First-principles data

| Compound | Symmetry | Case | Theory | Density of states N(E) averaged over approximately EF ± 0.2 eV [states/eV per atom] | Spin polarization around the Fermi energy [%] | Maximum local spin moment [μB] |
|---|---|---|---|---|---|---|
| CrGa2S4 | P-3m1 | +1.5% biaxial strain in the (0001) plane | LDA | 0.595 | 53.84 | 2.954 |